Simulation summary

[PBEsol] GdRu2GeSi (space group #107): net moment = 1.4 μB/atom
[r2SCAN] Cr5Ir (space group #123), under an applied pressure of 4 GPa (remark: doubtful): net moment = 0.4 μB/atom
[PBEsol] VTl2F4 (space group I4/mmm), -1% biaxial strain in the (110) plane: net moment = 0.4 μB/atom
[r2SCAN] Fe3Pt2Pd5 (space group #123): net moment = 1.1 μB/atom
[PBEsol] FeB-type MnB: net moment = 0.9 μB/atom; vs experimental value: saturation moment per atom = 0.96 μB (extrapolated to 0 K)
[r2SCAN] MgV2O5 (space group #63), under an applied pressure of 9 GPa: net moment = 0.2 μB/atom
[rVV10+U] hexagonal U3O8: net moment = 0.2 μB/atom
[TPSS] RuNiSi (space group #129): net moment = 0.3 μB/atom
[r2SCAN] Ca2NiAsO6 (space group #87): net moment = 0.1 μB/atom
[PBEsol] CoPt6Fe5 (space group #65), under an applied pressure of 2.5 GPa: net moment = 1.5 μB/atom
[LDA] NiAlAsSe (space group #160), in the ZnAlAsSe lattice (remark: doubtful): net moment = 0.0 μB/atom
[r2SCAN] GdRhGa (space group #189): net moment = 2.4 μB/atom
[r²SCAN0] α-O, (100)-plane biaxial strain: -1.5%: net moment = 1.0 μB/atom
[r2SCAN] RuPt4Ni3 (space group #139): net moment = 0.6 μB/atom
[N12] CdCoF5 (space group #71), collinear AFM, moments changing sign from one (001) plane to the next: net moment = 0.0 μB/atom
[SOGGA] Ba2MnZnO2SeS (space group P3m1), on the lattice of Sr2MnZnO2SeS: net moment = 0.6 μB/atom
[PBEsol] CoCrSb (space group #62): net moment = 0.0 μB/atom
[MVS] PuRu2Si2 (space group #69), (001)-plane biaxial strain: +2.4% (remark: not the ground state): net moment = 0.0 μB/atom
[HSE06] Sr2FeTaO6 (space group P4/mmm), +1% biaxial strain in the (001) plane: net moment = 0.5 μB/atom
[HSE06] Pb4MnSe2Te3 (space group I4mm), +2.4% biaxial strain in the (001) plane, other dimensions held (remark: not the ground state): net moment = 0.5 μB/atom
[PBE+U] BaGdMn4O7 (space group #36): net moment = 0.5 μB/atom
[PBEsol] IrNiAg3Ru2 (space group #8): net moment = 0.2 μB/atom
[LDA+U] CsCrAs2S7 (space group #5), in the CsCrP2S7 lattice: net moment = 0.3 μB/atom
[HSE06] Fe9Al2Ge (space group P-3m1): net moment = 2.1 μB/atom